Simulation summary

CoHfO$_{8}$Sr$_{4}$ (space group Cmmm)
functional: HSE06
sizes of the largest moments within atomic spheres (Co): 1.01 μB

Cu$_{2}$GaNdO$_{7}$Sr$_{2}$ (space group Ima2)
functional: HSE06
remark: 4f moments left out
sizes of the largest moments within atomic spheres (Cu): 0.68 μB